Relaxed structures from a DFT study of In at the coincidence interface of Mo(110) with Ta-terminated WC-type TaN(0001)

They can include metastable forms and reference structures, such as a clean host or a free molecule. Learned potentials proposed many of the starting structures, and made any amorphous part.

A periodic cell (InMo89N42Ta56), relaxed in r2SCAN with the first 43 atoms held:
188
Lattice="0 7.7175 0 -13.6428 0 0 -0.8689 -1.413 24.5561" pbc="T T T"
Mo -1.758 2.197 0.004
N -2.921 0.584 20.647
N -0.978 2.755 20.648
N -3.889 3.339 20.65
N -1.952 5.534 20.647
N -7.773 -1.166 20.66
N -10.701 -0.664 20.681
N -13.643 -0.034 20.654
N -5.828 1.098 20.654
N -8.746 1.564 20.668
N -11.68 2.104 20.679
N -6.8 3.826 20.656
N -9.723 4.302 20.677
N -12.662 4.89 20.669
N -4.857 6.083 20.653
Ta -3.247 -0.994 22.13
Ta -6.16 -0.54 22.134
Ta -9.056 -0.163 22.14
Ta -11.999 0.39 22.127
Ta -1.297 1.133 22.113
Ta -4.219 1.757 22.135
Ta -7.124 2.152 22.134
Ta -10.029 2.562 22.143
Ta -12.984 3.204 22.12
Ta -2.275 3.939 22.121
Ta -5.192 4.478 22.135
Ta -8.088 4.849 22.136
Ta -11.01 5.319 22.138
Ta -13.963 6.031 22.116
Mo -5.319 0.777 24.472
Mo -13.533 0.854 24.507
Mo -8.064 0.914 24.455
Mo -10.793 0.975 24.521
Mo -3.522 3.332 24.538
Mo -14.448 3.413 24.513
Mo -6.231 3.389 24.458
Mo -11.696 3.512 24.545
Mo -8.98 3.528 24.464
Mo -4.416 5.9 24.501
Mo -12.614 6.034 24.532
Mo -7.147 6.01 24.453
Mo -1.721 5.962 24.546
Mo -9.89 6.125 24.488
Mo -8.1 0.997 2.143
Mo -5.383 0.968 2.138
Mo -6.291 3.552 2.128
Mo -7.194 6.134 2.135
Mo -4.48 6.104 2.148
Mo -2.657 0.948 2.174
Mo -13.562 0.968 2.214
Mo -10.833 0.998 2.177
Mo -3.571 3.525 2.165
Mo -0.828 3.53 2.198
Mo -11.748 3.564 2.198
Mo -9.007 3.572 2.155
Mo -12.656 6.126 2.212
Mo -9.919 6.144 2.169
Mo -1.741 6.095 2.188
Mo -12.643 2.25 4.399
Mo -4.484 2.24 4.375
Mo -1.75 2.243 4.404
Mo -9.916 2.259 4.397
Mo -7.2 2.254 4.379
Mo -13.563 4.82 4.405
Mo -10.821 4.827 4.399
Mo -8.103 4.83 4.385
Mo -5.388 4.819 4.382
Mo -2.661 4.811 4.393
Mo -11.734 7.396 4.405
Mo -9.009 7.405 4.39
Mo -6.298 7.397 4.376
Mo -3.573 7.383 4.387
Mo -0.837 7.392 4.405
Mo -13.558 0.946 6.614
Mo -5.38 0.938 6.638
Mo -2.665 0.946 6.613
Mo -10.822 0.953 6.632
Mo -8.104 0.955 6.637
Mo -11.739 3.529 6.635
Mo -9.009 3.526 6.636
Mo -6.295 3.517 6.635
Mo -3.575 3.508 6.609
Mo -0.826 3.515 6.611
Mo -12.641 6.088 6.621
Mo -9.916 6.101 6.636
Mo -7.201 6.095 6.634
Mo -4.487 6.091 6.616
Mo -1.748 6.087 6.606
Mo -11.727 -0.321 8.842
Mo -0.809 -0.336 8.785
Mo -12.641 2.233 8.819
Mo -1.726 2.198 8.816
Mo -2.689 4.725 8.775
Mo -13.577 4.811 8.84
Mo -6.296 -0.352 8.867
Mo -3.55 -0.397 8.851
Mo -9.001 -0.337 8.883
Mo -9.904 2.247 8.872
Mo -7.195 2.219 8.889
Mo -4.482 2.195 8.855
Mo -10.812 4.811 8.851
Mo -8.098 4.808 8.889
Mo -5.398 4.767 8.852
Mo -2.691 0.889 11.025
Mo -3.547 3.402 11.043
Mo -11.715 3.549 11.039
Mo -13.571 0.881 11.093
Mo -5.356 0.85 11.1
Mo -10.814 1.035 11.067
Mo -8.091 0.965 11.128
Mo -0.792 3.336 11.06
Mo -6.267 3.44 11.119
Mo -9.002 3.584 11.123
Mo -4.531 5.98 11.05
In -1.744 5.965 11.096
Mo -12.56 6.074 11.055
Mo -7.177 6.067 11.129
Mo -9.91 6.181 11.1
Ta -10.039 2.59 13.449
Ta -6.178 -0.512 13.465
Ta -9.068 -0.13 13.454
Ta -12.001 0.409 13.471
Ta -1.309 1.167 13.489
Ta -4.239 1.782 13.464
Ta -7.135 2.184 13.459
Ta -12.994 3.234 13.466
Ta -2.283 3.953 13.479
Ta -5.204 4.494 13.455
Ta -8.096 4.882 13.46
Ta -11.007 5.339 13.457
Ta -13.944 6.07 13.497
Ta -3.281 6.745 13.461
N -10.705 -0.643 14.917
N -13.644 -0.009 14.943
N -2.931 0.605 14.94
N -5.836 1.116 14.942
N -8.754 1.586 14.928
N -11.687 2.125 14.913
N -0.982 2.777 14.95
N -3.897 3.359 14.945
N -6.806 3.844 14.938
N -9.728 4.322 14.922
N -12.667 4.917 14.921
N -4.867 6.103 14.939
N -7.779 6.571 14.935
N -1.963 5.549 14.953
Ta -10.064 2.693 16.349
Ta -6.168 -0.558 16.356
Ta -9.089 -0.056 16.352
Ta -12.011 0.5 16.354
Ta -1.297 1.102 16.361
Ta -4.222 1.669 16.356
Ta -7.141 2.18 16.355
Ta -12.987 3.273 16.353
Ta -2.272 3.872 16.36
Ta -5.194 4.418 16.355
Ta -8.114 4.919 16.354
Ta -11.037 5.451 16.351
Ta -13.966 6.047 16.357
Ta -3.246 6.633 16.354
N -10.71 -0.612 17.798
N -13.636 -0.026 17.798
N -2.919 0.559 17.797
N -5.839 1.091 17.798
N -8.762 1.6 17.798
N -11.685 2.152 17.797
N -0.967 2.748 17.797
N -3.892 3.316 17.797
N -6.812 3.833 17.798
N -9.736 4.349 17.798
N -12.661 4.921 17.797
N -1.944 5.516 17.798
N -4.864 6.065 17.797
N -7.787 6.574 17.798
Ta -3.244 -1.095 19.238
Ta -6.164 -0.568 19.24
Ta -9.086 -0.066 19.244
Ta -12.01 0.489 19.242
Ta -1.294 1.092 19.236
Ta -4.217 1.66 19.239
Ta -7.137 2.17 19.241
Ta -10.061 2.683 19.245
Ta -12.985 3.262 19.24
Ta -2.269 3.861 19.237
Ta -5.19 4.407 19.24
Ta -8.111 4.909 19.242
Ta -11.036 5.44 19.245
Ta -13.961 6.036 19.239

A periodic cell (InMo89N42Ta56), relaxed in r2SCAN with the first 43 atoms held:
188
Lattice="0 7.7175 0 -13.6428 0 0 -0.8689 -1.413 24.5561" pbc="T T T"
Mo -1.758 2.197 0.004
N -2.921 0.584 20.647
N -0.978 2.755 20.648
N -3.889 3.339 20.65
N -1.952 5.534 20.647
N -7.773 -1.166 20.66
N -10.701 -0.664 20.681
N -13.643 -0.034 20.654
N -5.828 1.098 20.654
N -8.746 1.564 20.668
N -11.68 2.104 20.679
N -6.8 3.826 20.656
N -9.723 4.302 20.677
N -12.662 4.89 20.669
N -4.857 6.083 20.653
Ta -3.247 -0.994 22.13
Ta -6.16 -0.54 22.134
Ta -9.056 -0.163 22.14
Ta -11.999 0.39 22.127
Ta -1.297 1.133 22.113
Ta -4.219 1.757 22.135
Ta -7.124 2.152 22.134
Ta -10.029 2.562 22.143
Ta -12.984 3.204 22.12
Ta -2.275 3.939 22.121
Ta -5.192 4.478 22.135
Ta -8.088 4.849 22.136
Ta -11.01 5.319 22.138
Ta -13.963 6.031 22.116
Mo -5.319 0.777 24.472
Mo -13.533 0.854 24.507
Mo -8.064 0.914 24.455
Mo -10.793 0.975 24.521
Mo -3.522 3.332 24.538
Mo -14.448 3.413 24.513
Mo -6.231 3.389 24.458
Mo -11.696 3.512 24.545
Mo -8.98 3.528 24.464
Mo -4.416 5.9 24.501
Mo -12.614 6.034 24.532
Mo -7.147 6.01 24.453
Mo -1.721 5.962 24.546
Mo -9.89 6.125 24.488
Mo -8.105 1.027 2.143
Mo -5.39 1.001 2.133
Mo -6.294 3.583 2.131
Mo -4.482 6.137 2.149
Mo -7.199 6.166 2.132
Mo -13.564 1.005 2.212
Mo -10.838 1.033 2.183
Mo -2.66 0.982 2.176
Mo -11.75 3.599 2.198
Mo -9.012 3.605 2.158
Mo -3.574 3.558 2.163
Mo -0.829 3.564 2.201
Mo -1.742 6.129 2.184
Mo -12.659 6.162 2.215
Mo -9.922 6.178 2.166
Mo -9.019 -0.249 4.391
Mo -12.652 2.316 4.406
Mo -9.921 2.322 4.398
Mo -7.21 2.316 4.379
Mo -4.488 2.303 4.379
Mo -1.757 2.31 4.402
Mo -13.571 4.888 4.407
Mo -10.83 4.891 4.407
Mo -8.114 4.893 4.384
Mo -5.4 4.882 4.373
Mo -2.67 4.878 4.393
Mo -3.582 7.447 4.379
Mo -11.736 7.463 4.401
Mo -6.304 7.457 4.377
Mo -0.844 7.46 4.407
Mo -13.563 1.043 6.619
Mo -8.118 1.042 6.637
Mo -5.403 1.039 6.621
Mo -2.673 1.042 6.608
Mo -10.845 1.058 6.65
Mo -11.741 3.621 6.631
Mo -9.022 3.621 6.641
Mo -6.307 3.612 6.627
Mo -3.588 3.623 6.609
Mo -0.839 3.619 6.606
Mo -12.652 6.199 6.616
Mo -9.929 6.196 6.646
Mo -7.213 6.188 6.635
Mo -4.487 6.182 6.623
Mo -1.761 6.194 6.613
Mo -3.585 -0.243 8.819
Mo -0.85 -0.213 8.808
Mo -4.502 2.314 8.834
Mo -1.78 2.323 8.774
Mo -5.408 4.903 8.84
Mo -2.651 4.896 8.831
Mo -13.545 4.984 8.785
Mo -6.313 -0.251 8.864
Mo -11.74 -0.2 8.867
Mo -9.021 -0.213 8.895
Mo -7.215 2.337 8.882
Mo -12.676 2.393 8.863
Mo -9.92 2.352 8.877
Mo -8.117 4.911 8.892
Mo -10.821 4.953 8.864
Mo -13.559 1.063 11.038
Mo -3.671 3.599 11.019
Mo -4.5 6.136 11.038
Mo -5.396 0.958 11.068
Mo -8.107 1.053 11.132
Mo -2.675 1.079 11.064
Mo -10.855 1.168 11.106
Mo -6.295 3.547 11.109
Mo -11.686 3.744 11.058
Mo -9.023 3.67 11.13
In -0.841 3.709 11.092
Mo -7.2 6.149 11.121
Mo -12.667 6.31 11.051
Mo -9.933 6.296 11.128
Mo -1.813 6.333 11.073
Ta -10.986 5.301 13.449
Ta -6.153 -0.495 13.46
Ta -9.047 -0.123 13.461
Ta -11.964 0.325 13.46
Ta -1.279 1.007 13.49
Ta -4.217 1.721 13.466
Ta -7.124 2.206 13.463
Ta -10.01 2.574 13.458
Ta -12.93 3.093 13.459
Ta -2.301 3.828 13.489
Ta -5.192 4.497 13.464
Ta -8.088 4.902 13.461
Ta -13.942 5.912 13.47
Ta -3.232 6.651 13.479
N -10.681 -0.678 14.923
N -13.621 -0.11 14.916
N -2.921 0.544 14.948
N -5.824 1.101 14.946
N -8.734 1.574 14.941
N -11.657 2.072 14.915
N -0.965 2.675 14.938
N -3.89 3.317 14.948
N -6.794 3.836 14.942
N -9.708 4.302 14.93
N -12.636 4.833 14.91
N -1.946 5.483 14.938
N -4.858 6.073 14.946
N -7.763 6.565 14.942
Ta -11.998 0.456 16.349
Ta -12.976 3.222 16.346
Ta -11.024 5.416 16.349
Ta -6.156 -0.578 16.358
Ta -9.075 -0.075 16.357
Ta -1.283 1.049 16.356
Ta -4.21 1.638 16.36
Ta -7.128 2.165 16.358
Ta -10.049 2.668 16.354
Ta -2.256 3.822 16.355
Ta -5.184 4.392 16.359
Ta -8.102 4.904 16.357
Ta -13.95 5.99 16.35
Ta -3.235 6.591 16.359
N -10.702 -0.635 17.798
N -13.625 -0.06 17.792
N -2.909 0.532 17.797
N -5.831 1.076 17.801
N -8.752 1.585 17.802
N -11.677 2.125 17.795
N -0.958 2.714 17.793
N -3.883 3.293 17.798
N -6.804 3.819 17.801
N -9.727 4.331 17.8
N -12.651 4.888 17.792
N -1.934 5.482 17.795
N -4.857 6.046 17.799
N -7.778 6.56 17.802
Ta -6.159 -0.577 19.242
Ta -9.082 -0.075 19.245
Ta -12.005 0.475 19.241
Ta -1.288 1.076 19.235
Ta -4.212 1.648 19.24
Ta -7.133 2.162 19.243
Ta -10.057 2.673 19.247
Ta -12.98 3.246 19.239
Ta -2.264 3.846 19.236
Ta -5.186 4.398 19.241
Ta -8.107 4.901 19.244
Ta -11.031 5.428 19.245
Ta -13.955 6.02 19.236
Ta -3.238 6.609 19.238

A periodic cell (InMo89N42Ta56), relaxed in r2SCAN with the first 43 atoms held:
188
Lattice="0 7.7175 0 -13.6428 0 0 -0.8689 -1.413 24.5561" pbc="T T T"
Mo -1.758 2.197 0.004
N -2.921 0.584 20.647
N -0.978 2.755 20.648
N -3.889 3.339 20.65
N -1.952 5.534 20.647
N -7.773 -1.166 20.66
N -10.701 -0.664 20.681
N -13.643 -0.034 20.654
N -5.828 1.098 20.654
N -8.746 1.564 20.668
N -11.68 2.104 20.679
N -6.8 3.826 20.656
N -9.723 4.302 20.677
N -12.662 4.89 20.669
N -4.857 6.083 20.653
Ta -3.247 -0.994 22.13
Ta -6.16 -0.54 22.134
Ta -9.056 -0.163 22.14
Ta -11.999 0.39 22.127
Ta -1.297 1.133 22.113
Ta -4.219 1.757 22.135
Ta -7.124 2.152 22.134
Ta -10.029 2.562 22.143
Ta -12.984 3.204 22.12
Ta -2.275 3.939 22.121
Ta -5.192 4.478 22.135
Ta -8.088 4.849 22.136
Ta -11.01 5.319 22.138
Ta -13.963 6.031 22.116
Mo -5.319 0.777 24.472
Mo -13.533 0.854 24.507
Mo -8.064 0.914 24.455
Mo -10.793 0.975 24.521
Mo -3.522 3.332 24.538
Mo -14.448 3.413 24.513
Mo -6.231 3.389 24.458
Mo -11.696 3.512 24.545
Mo -8.98 3.528 24.464
Mo -4.416 5.9 24.501
Mo -12.614 6.034 24.532
Mo -7.147 6.01 24.453
Mo -1.721 5.962 24.546
Mo -9.89 6.125 24.488
Mo -8.097 1.006 2.143
Mo -5.383 0.977 2.134
Mo -6.289 3.561 2.132
Mo -7.19 6.146 2.129
Mo -4.479 6.115 2.148
Mo -13.561 0.978 2.213
Mo -10.833 1.009 2.18
Mo -2.658 0.959 2.175
Mo -3.571 3.535 2.164
Mo -0.83 3.539 2.197
Mo -11.748 3.575 2.196
Mo -9.006 3.582 2.156
Mo -12.659 6.134 2.206
Mo -1.741 6.104 2.186
Mo -9.916 6.156 2.171
Mo -12.654 2.272 4.397
Mo -9.914 2.276 4.382
Mo -7.193 2.269 4.374
Mo -4.48 2.258 4.381
Mo -1.749 2.264 4.4
Mo -13.559 4.839 4.41
Mo -5.385 4.836 4.38
Mo -2.663 4.832 4.39
Mo -10.827 4.851 4.394
Mo -8.098 4.851 4.381
Mo -11.738 7.412 4.398
Mo -9.003 7.419 4.386
Mo -6.3 7.417 4.386
Mo -3.568 7.399 4.384
Mo -0.839 7.412 4.403
Mo -13.564 0.966 6.613
Mo -10.847 0.95 6.574
Mo -5.378 0.96 6.622
Mo -2.661 0.975 6.618
Mo -11.729 3.549 6.637
Mo -3.57 3.537 6.62
Mo -8.983 3.589 6.57
Mo -6.283 3.551 6.63
Mo -0.84 3.553 6.609
Mo -12.655 6.12 6.616
Mo -9.916 6.13 6.624
Mo -7.185 6.122 6.634
Mo -4.477 6.115 6.626
Mo -1.749 6.113 6.619
Mo -8.108 0.984 6.653
Mo -3.556 -0.338 8.844
Mo -0.833 -0.33 8.815
Mo -1.737 2.242 8.82
Mo -12.726 2.281 8.838
Mo -13.57 4.85 8.824
Mo -2.649 4.801 8.834
Mo -8.968 -0.365 8.892
Mo -6.285 -0.35 8.89
Mo -11.729 -0.277 8.855
Mo -7.106 2.243 8.893
Mo -4.473 2.225 8.854
In -9.903 2.281 8.872
Mo -8.111 4.812 8.897
Mo -5.377 4.817 8.866
Mo -10.856 4.918 8.857
Mo -2.662 0.905 11.029
Mo -3.566 3.444 11.034
Mo -11.708 3.606 11.022
Mo -5.346 0.858 11.117
Mo -13.564 0.953 11.082
Mo -10.868 1.028 11.142
Mo -8.104 1 11.127
Mo -6.255 3.47 11.129
Mo -0.838 3.52 11.096
Mo -4.456 6.003 11.07
Mo -12.654 6.139 11.069
Mo -7.167 6.081 11.143
Mo -1.75 6.074 11.064
Mo -9.928 6.213 11.124
Mo -9.011 3.638 11.183
Ta -6.171 -0.499 13.459
Ta -9.06 -0.133 13.461
Ta -12.001 0.383 13.485
Ta -1.304 1.115 13.482
Ta -4.225 1.777 13.461
Ta -7.132 2.187 13.466
Ta -10.032 2.588 13.459
Ta -12.979 3.186 13.461
Ta -2.28 3.926 13.478
Ta -5.197 4.506 13.46
Ta -8.089 4.886 13.468
Ta -11.014 5.319 13.452
Ta -13.976 6.016 13.483
Ta -3.256 6.723 13.468
N -10.699 -0.656 14.918
N -13.651 -0.042 14.942
N -2.928 0.588 14.947
N -5.831 1.115 14.943
N -8.748 1.581 14.932
N -11.681 2.105 14.917
N -0.978 2.752 14.943
N -3.894 3.347 14.948
N -6.802 3.842 14.944
N -9.724 4.316 14.925
N -12.663 4.886 14.919
N -1.959 5.532 14.949
N -4.863 6.095 14.944
N -7.776 6.573 14.943
Ta -6.165 -0.563 16.357
Ta -9.087 -0.062 16.355
Ta -12.011 0.484 16.357
Ta -1.295 1.088 16.359
Ta -4.218 1.661 16.357
Ta -7.137 2.177 16.357
Ta -10.062 2.685 16.353
Ta -12.985 3.256 16.352
Ta -2.269 3.857 16.359
Ta -5.191 4.411 16.357
Ta -8.111 4.915 16.357
Ta -11.036 5.439 16.351
Ta -13.962 6.029 16.357
Ta -3.245 6.622 16.358
N -10.709 -0.62 17.799
N -13.635 -0.036 17.798
N -2.917 0.552 17.798
N -5.836 1.088 17.799
N -8.759 1.596 17.8
N -11.684 2.143 17.798
N -0.965 2.737 17.797
N -3.89 3.31 17.799
N -6.81 3.829 17.8
N -9.735 4.343 17.799
N -12.659 4.91 17.797
N -1.942 5.506 17.798
N -4.864 6.06 17.799
N -7.784 6.57 17.8
Ta -3.242 -1.099 19.238
Ta -6.163 -0.571 19.241
Ta -9.085 -0.069 19.245
Ta -12.009 0.484 19.243
Ta -1.293 1.087 19.236
Ta -4.216 1.657 19.24
Ta -7.136 2.168 19.242
Ta -10.06 2.679 19.247
Ta -12.984 3.257 19.24
Ta -2.268 3.856 19.237
Ta -5.189 4.405 19.24
Ta -8.111 4.906 19.243
Ta -11.035 5.436 19.245
Ta -13.96 6.031 19.238

A slab (InMo90N42Ta56), relaxed in r2SCAN with the first 43 atoms held:
189
Lattice="0 7.7175 0 -13.6428 0 0 0 0 35.09" pbc="T T F"
N -2.921 0.584 13.675
N -5.828 1.098 13.682
N -8.746 1.564 13.696
N -11.68 2.104 13.707
N -0.978 2.755 13.675
N -3.889 3.339 13.678
N -6.8 3.826 13.684
N -9.723 4.302 13.704
N -12.662 4.89 13.697
N -1.952 5.534 13.675
N -4.857 6.083 13.681
N -7.773 6.551 13.688
N -10.701 7.053 13.709
N 0 7.683 13.682
Ta -1.297 1.133 15.141
Ta -12.984 3.204 15.148
Ta -2.275 3.939 15.149
Ta -0.32 6.031 15.143
Ta -11.999 0.39 15.154
Ta -4.219 1.757 15.163
Ta -7.124 2.152 15.162
Ta -10.029 2.562 15.171
Ta -5.192 4.478 15.163
Ta -8.088 4.849 15.164
Ta -11.01 5.319 15.166
Ta -3.247 6.723 15.158
Ta -6.16 7.177 15.162
Ta -9.056 7.554 15.168
Mo -5.319 0.777 17.499
Mo -13.533 0.854 17.535
Mo -8.064 0.914 17.482
Mo -10.793 0.975 17.549
Mo -6.231 3.389 17.485
Mo -0.805 3.413 17.541
Mo -8.98 3.528 17.492
Mo -4.416 5.9 17.528
Mo -7.147 6.01 17.481
Mo -9.89 6.125 17.516
Mo -2.626 0.784 17.587
Mo -3.522 3.332 17.566
Mo -11.696 3.512 17.573
Mo -12.614 6.034 17.56
Mo -1.721 5.962 17.573
In -12.345 6.543 4.14
Ta -12.003 0.546 6.504
Ta -1.287 1.072 6.499
Ta -4.207 1.628 6.498
Ta -7.129 2.171 6.504
Ta -10.051 2.718 6.506
Ta -12.976 3.274 6.501
Ta -2.273 3.825 6.499
Ta -5.185 4.383 6.501
Ta -8.099 4.917 6.503
Ta -11.001 5.444 6.507
Ta -0.355 6.013 6.503
Ta -3.245 6.583 6.499
Ta -6.159 7.141 6.5
Ta -9.074 7.68 6.503
N -2.914 0.526 7.965
N -5.835 1.072 7.971
N -8.755 1.613 7.972
N -11.68 2.169 7.972
N -0.965 2.722 7.963
N -3.887 3.28 7.97
N -6.808 3.826 7.973
N -9.724 4.362 7.977
N -12.657 4.914 7.966
N -1.946 5.481 7.969
N -4.86 6.036 7.969
N -7.78 6.579 7.971
N -10.697 7.126 7.967
N -13.636 7.686 7.965
Ta -12.007 0.503 9.382
Ta -1.29 1.07 9.377
Ta -4.214 1.626 9.378
Ta -7.135 2.166 9.383
Ta -10.057 2.707 9.387
Ta -12.982 3.265 9.382
Ta -2.265 3.829 9.378
Ta -5.188 4.379 9.379
Ta -8.109 4.918 9.384
Ta -11.033 5.466 9.384
Ta -0.313 6.027 9.378
Ta -3.24 6.588 9.377
Ta -6.162 7.132 9.38
Ta -9.082 7.671 9.384
N -2.914 0.534 10.819
N -5.835 1.074 10.823
N -8.757 1.601 10.831
N -11.682 2.152 10.829
N -0.964 2.728 10.82
N -3.888 3.29 10.82
N -6.808 3.822 10.826
N -9.732 4.355 10.832
N -12.657 4.917 10.825
N -1.939 5.492 10.819
N -4.861 6.042 10.821
N -7.783 6.57 10.828
N -10.708 7.11 10.831
N -13.632 7.68 10.822
Ta -12.009 0.488 12.272
Ta -1.292 1.083 12.262
Ta -4.215 1.648 12.266
Ta -7.134 2.166 12.27
Ta -10.059 2.683 12.277
Ta -12.984 3.258 12.269
Ta -2.267 3.85 12.262
Ta -5.187 4.398 12.267
Ta -8.109 4.907 12.273
Ta -11.034 5.44 12.276
Ta -0.317 6.03 12.265
Ta -3.241 6.611 12.264
Ta -6.16 7.142 12.268
Ta -9.084 7.651 12.275
Mo -4.435 2.128 19.747
Mo -9.878 2.176 19.734
Mo -7.156 2.155 19.709
Mo -10.791 4.75 19.747
Mo -8.063 4.738 19.711
Mo -5.343 4.707 19.73
Mo -8.97 7.318 19.721
Mo -6.25 7.289 19.715
Mo -1.695 2.132 19.784
Mo -12.62 2.168 19.781
Mo -13.528 4.728 19.797
Mo -2.607 4.698 19.769
Mo -11.707 7.32 19.761
Mo -3.523 7.27 19.759
Mo -0.788 7.288 19.798
Mo -13.521 0.867 21.991
Mo -10.789 0.876 21.974
Mo -8.068 0.872 21.955
Mo -5.346 0.859 21.962
Mo -2.619 0.862 21.989
Mo -11.696 3.444 21.983
Mo -8.974 3.448 21.959
Mo -6.254 3.435 21.956
Mo -3.528 3.43 21.981
Mo -0.794 3.439 21.993
Mo -12.606 6.013 21.989
Mo -9.882 6.022 21.966
Mo -7.161 6.013 21.953
Mo -4.437 6.001 21.971
Mo -1.708 6.01 21.993
Mo -12.612 2.155 24.213
Mo -9.882 2.155 24.203
Mo -7.157 2.157 24.198
Mo -4.433 2.157 24.204
Mo -1.701 2.155 24.215
Mo -13.522 4.727 24.214
Mo -10.791 4.728 24.208
Mo -8.064 4.729 24.198
Mo -5.342 4.73 24.201
Mo -2.612 4.728 24.213
Mo -11.701 7.3 24.212
Mo -8.973 7.301 24.199
Mo -6.25 7.302 24.199
Mo -3.523 7.301 24.209
Mo -0.79 7.3 24.215
Mo -10.79 0.869 26.447
Mo -8.065 0.87 26.441
Mo -5.341 0.868 26.443
Mo -2.614 0.869 26.449
Mo -11.7 3.441 26.45
Mo -8.973 3.442 26.442
Mo -6.25 3.441 26.441
Mo -3.524 3.442 26.447
Mo -9.881 6.014 26.445
Mo -7.157 6.014 26.44
Mo -4.433 6.014 26.445
Mo -13.522 0.869 26.453
Mo -0.791 3.441 26.452
Mo -12.611 6.014 26.452
Mo -1.703 6.014 26.451
Mo -12.613 2.154 28.574
Mo -9.881 2.152 28.572
Mo -7.156 2.156 28.57
Mo -4.43 2.161 28.573
Mo -1.701 2.16 28.575
Mo -13.523 4.728 28.575
Mo -10.791 4.724 28.573
Mo -8.065 4.726 28.57
Mo -5.339 4.733 28.571
Mo -2.61 4.733 28.574
Mo -11.701 7.297 28.573
Mo -8.973 7.297 28.571
Mo -6.248 7.304 28.57
Mo -3.52 7.306 28.574
Mo -0.79 7.303 28.575
